r²SCAN gives Ir5 Ti1 (F-43m, no. 216) a density of 18.06 g/cm³, a mean distance to the nearest neighbour of 2.677 Å, a lattice constant a of 7.186 Å and a mean distance from the Ir site to its first shell of neighbours of 2.729 Å.
r2SCAN+D3(BJ) gives Cl4 P3 Sb1 Zn4 (Cm, no. 8) a density of 3.724 g/cm³, a mean distance to the nearest neighbour of 2.297 Å, a lattice constant a of 8.422 Å, a lattice constant b of 7.189 Å, a lattice constant c of 9.346 Å and a β of the conventional cell of 103.0 °.
r²SCAN gives Ga2 In1 Sb5 Y2 (I4mm, no. 107) a density of 6.258 g/cm³, a mean distance to the nearest neighbour of 2.911 Å, a lattice constant a of 4.279 Å, a lattice constant c of 30.16 Å and a mean distance from the Sb site to its first shell of neighbours of 3.006 Å.
r²SCAN predicts that Ag2 Al2 Ni1 Rh1 Ti2 (P4mm, no. 99) has a density of 7.251 g/cm³ and a mean distance to the nearest neighbour of 2.586 Å.